Computed values

Pd4Au4Zn (I4/mmm, No. 139) by r2SCAN -> Au quadrupolar coupling constant CQ (absolute value) 99.1 MHz, position of the highest-frequency peak in the gold NQR spectrum 50.7 MHz
BaCaO2 (Pnma, No. 62), n-type conduction by HSE06+SOC -> largest ratio of power factor to scattering time at room temperature 3.6 ×10¹⁰ W/(m K² s), largest ratio of power factor to scattering time at 600 K 11 ×10¹⁰ W/(m K² s), largest ratio of power factor to scattering time at 900 K 24 ×10¹⁰ W/(m K² s)
Co(CO3)(O2) (P1) by r²SCAN+U+rVV10 -> average atomic basin volume of cobalt from Bader analysis 9.7 Å³, average atomic basin volume of carbon from Bader analysis 2.8 Å³, average atomic basin volume of oxygen from Bader analysis 13.8 Å³
trigonal Te(10-10) on a tetragonal HfO2(001) substrate by r²SCAN+rVV10 -> interfacial dipole shift -0.34 eV
Mg2FeRh3 (P4/mmm) by r²SCAN+SOC -> μ_orb of Fe (spins ∥ c) 0.057 μB, μ_orb of Fe (spins ∥ a) 0.058 μB
TiCrSb (Pnma, No. 62) by r²SCAN+SOC -> orbital magnetic moment of chromium with spins along the b axis -0.006 μB, μ_orb of Ti (spins ∥ c) -0.016 μB, μ_orb of Cr (spins ∥ c) -0.006 μB
SrCaSi (Pnma, No. 62) by r²SCAN+SOC (remark: The undoped crystal's own electrons and holes change the coefficient by 10 μV/K or more up to 10¹⁸ per cm³ at 600 K and up to 10¹⁹ at 900 K, and the second set's often at heavier doping and lower temperature too. Those values, of which some even have their sign reversed, hang on the gap, and on giving electrons and holes the same relaxation time. r2SCAN usually makes a gap too narrow) -> undoped thermopower at 900 K with ∇T along a -8 μV K⁻¹
La2CoNi3As4 (P-4m2, No. 115) by r²SCAN+SOC -> μ_orb of La (spins ∥ c) -0.005 μB, μ_orb of La (spins ∥ a) -0.006 μB
LaAs2 (I4_1/amd, No. 141) by r2SCAN -> visible light transmittance of a 10 nm film 33 %
La3Fe2Si2N3 (I4/mmm, No. 139) by r²SCAN+SOC -> μ_orb of Fe (spins ∥ c) 0.061 μB, μ_orb of Si (spins ∥ c) -0.002 μB, μ_orb of Fe (spins ∥ a) 0.047 μB, μ_orb of Si (spins ∥ a) -0.001 μB
orthorhombic Bi2GeO5(110) grown on orthorhombic LaAsTe(100) by r²SCAN+rVV10 with HSE06 band edges (remark: this method missed its lab check) -> Ec(film) - Ec(substrate) 0.11 eV
Bi2Ge3Te6 (R3m, No. 160) by HSE06+SOC -> thermoelectric power of the undoped crystal at 900 K -22 μV K⁻¹
monoclinic NiCo2Se4 (C2/m, No. 12) by r²SCAN+SOC -> orbital magnetic moment of cobalt with spins along the b axis 0.019 μB, m_orb(Ni) for M ∥ [0.02 0 1] 0.055 μB, m_orb(Co) for M ∥ [0.02 0 1] 0.012 μB
Sr3Al2As4 (C2/c, No. 15), As interstitial, growth conditions most conducive to defect formation by r²SCAN+rVV10 with HSE06 band edges -> formation energy ΔEf with the Fermi level at the center of the bandgap 1.02 eV
Ta2NiS5 (Cmcm, No. 63), hole transport by HSE06+SOC -> S (300 K, doping 1e+21 cm⁻³) 13 μV K⁻¹
Ti5NbSb2 (P-4m2) by r2SCAN -> TC 238 K, TMF 314 K, TCW 310 K, spin wave stiffness parameter Dsw 310 meV Å², exchange stiffness parameter 3.8 pJ/m
SC16 GaAs, hole transport by HSE06+SOC -> S (300 K, doping 1e+18 cm⁻³) -29 μV K⁻¹, S (300 K, doping 1e+19 cm⁻³) 182 μV K⁻¹, S (300 K, doping 1e+20 cm⁻³) 82 μV K⁻¹, S (300 K, doping 1e+21 cm⁻³) 28 μV K⁻¹
Sr2Ca (P-3m1, No. 164) by r2SCAN -> Drude plasma frequency 0.79 eV, square root of the mean-square Fermi velocity 1.95 ×10⁵ m/s, bulk resistivity × electron mean free path 173 ×10⁻¹⁶ Ω m², minimum plasma energy ħω_p 0.69 eV, ħω_p (max) 0.83 eV, figure of merit ρλ along the optimal transport axis 155 ×10⁻¹⁶ Ω m²
Bi(0001)/Li2CO3(001) interface by r²SCAN+rVV10 -> interfacial spacing d 3.15 angstrom
paraelectric BaAl2O4, hole transport by HSE06+SOC -> largest ratio of power factor to scattering time at 900 K 32 ×10¹⁰ W/(m K² s)
YPt2Ge (Pnma, No. 62) by r2SCAN -> electric field gradient (EFG) Vzz at platinum nuclei -15.3 ×10²¹ V/m², asymmetry parameter of the electric field gradient at Pt 0.38
Y3IrO7 (P2_1/m, No. 11) by r2SCAN -> electric field gradient (EFG) Vzz at iridium nuclei 21.7 ×10²¹ V/m², asymmetry parameter of the electric field gradient at Ir 0.65, Ir quadrupolar coupling constant CQ (absolute value) 428 MHz, position of the highest-frequency peak in the iridium NQR spectrum 228 MHz
CeP (Cmmm, No. 65) by r2SCAN -> shortest Ce–P distance 3.00 angstrom
Ba6Te5Se (C2/m, No. 12) by HSE06+SOC -> number density of carriers of each sign without doping at 900 K 2.3e+14 cm^-3